At the r²SCAN level, tetragonal AgFe2Sc5 (space group I4/mcm) shows a magnetisation μ0M of 0.10 T and a spin polarisation at the Fermi level of -34 %.

At the r²SCAN level, tetragonal NpK4F10 (space group I4/m) shows a magnetisation μ0M of 0.044 T and a spin polarisation at the Fermi level of 100 %.

According to r²SCAN, tetragonal Ir2MnCr (space group P4/mmm) has a magnetisation μ0M of 0.092 T and a spin polarisation at the Fermi level of -28 %.

At the r²SCAN level, tetragonal Pt5Ru3 (space group P4/mmm) shows a magnetisation μ0M of 0.088 T and a spin polarisation at the Fermi level of -7 %.

According to r²SCAN, tetragonal AuPd2Sc5 (space group I4/mcm) has a magnetisation μ0M of 0.037 T and a spin polarisation at the Fermi level of 6 %.

At the r²SCAN+U level, orthorhombic RhMnO4 (space group Cmmm) shows a magnetisation μ0M of 0.41 T and a spin polarisation at the Fermi level of 64 %.

At the r²SCAN+rVV10 level, cubic Eu4Cs3Cl12 (space group Im-3) shows a magnetisation μ0M of 0.47 T and a spin polarisation at the Fermi level of 100 %.

At the r²SCAN+U level, rhombohedral PuAc3K4O8 (space group R-3m) shows a magnetisation μ0M of 0.19 T.

According to r²SCAN, orthorhombic Co5PaP2 (space group Immm) has a magnetisation μ0M of 0.10 T and a spin polarisation at the Fermi level of 16 %.

According to r²SCAN, V10Si6N (space group P-31m) has a magnetisation μ0M of 0.091 T and a spin polarisation at the Fermi level of 13 %.

At the r²SCAN level, rhombohedral ordered La2AgIn0.5Ga0.5 (space group R-3m) shows a magnetisation μ0M of 0.033 T and a spin polarisation at the Fermi level of 34 %.

According to r²SCAN+U, cubic CoCu2O4 (space group Fd-3m) has a magnetisation μ0M of 0.17 T and a spin polarisation at the Fermi level of 12 %.

According to r²SCAN, monoclinic UAg2S3 (space group C2/m) has a magnetisation μ0M of 0.17 T.

According to r²SCAN, cubic ZnPdZr6 (space group Pm-3) has a magnetisation μ0M of 0.049 T and a spin polarisation at the Fermi level of -2 %.

At the r²SCAN level, monoclinic Pu2K2O7 (space group C2/c) shows a magnetisation μ0M of 0.26 T.

At the r²SCAN+U level, triclinic V5MgO10 (space group P1) shows a magnetisation μ0M of 0.47 T.